Within r2SCAN with HSE06 band edges, a Te$_{Zn}$ center in garnet-type Ca$_{3}$Zn$_{3}$Te$_{2}$O$_{12}$ (growth conditions giving the lowest defect formation energy) (remark: further charges may be stable) is found to have a ΔE$_{f}$(q = +4) with the Fermi energy at the VBM of -4.22 eV, a ΔE$_{f}$(q = +3) with the Fermi energy at the VBM of -3.27 eV, a ΔE$_{f}$(q = +2) with the Fermi energy at the VBM of -2.46 eV, a ΔE$_{f}$(q = +1) with the Fermi energy at the VBM of 0.51 eV and a ΔE$_{f}$(q = 0) with the Fermi energy at the VBM of 3.96 eV.